Calculated properties

We ran hybrid DFT (HSE06) on I at a substitutional site (ISi) in elemental silicon-I (charge state +1) (remark: rough, as its electronic state depends on the k-points) and found that its I–Si distance to the 4 nearest Si neighbors is 2.79 Å and its k_stretch(I–Si) for the 4 nearest Si atoms is 0.9 eV/Å².
We ran DFT (r2SCAN) on I on C's site in 3C-SiC in F-43m (charge +3) and found that its I–Si distance to the 4 nearest Si neighbors is 2.40 Å and its k_stretch(I–Si) for the 4 nearest Si atoms is 10.0 eV/Å².